When GaSb (No. 216) (one-dimensional strain normal to (111), laterally clamped) is calculated with DFT-PBEsol (remark: not checked against measurements), the uniaxial-strain ideal strength σ<sub>ideal</sub> at the first Cauchy stress maximum is 9.55 GPa and the engineering strain corresponding to the ideal tensile strength is 16.5 %. When NNb (No. 225) (one-dimensional strain normal to (110), laterally clamped) is calculated with DFT-PBEsol (remark: not checked against measurements; in r2SCAN the structure is unstable, or nearly so, even before it's strained; earlier instabilities weren't tested), the uniaxial-strain ideal strength σ<sub>ideal</sub> at the first Cauchy stress maximum is 51.4 GPa and the engineering strain corresponding to the ideal tensile strength is 33 %. We ran RPBE on AsB (No. 216) (one-dimensional strain normal to (100), laterally clamped) (remark: not checked against measurements) and found that its uniaxial-strain ideal strength σ<sub>ideal</sub> at the first Cauchy stress maximum is 44.8 GPa and its engineering strain corresponding to the ideal tensile strength is 33 %.